According to r²SCAN, (01-12) cleavage through a layer of substitutional Si on Al sites in aluminum oxide in R-3c (corundum-type structure, 2.05 Si per nm² or 1 per 2 primitive cells of the plane, neutral cell, cut between atomic planes 1.35 Å apart, with O outermost on both sides, with Si on the relaxed surface after cleaving) (remark: may depend on the slab's thickness; may be a surface state) has an ionization energy from the highest occupied level of the Si-containing surface of 4.46 eV.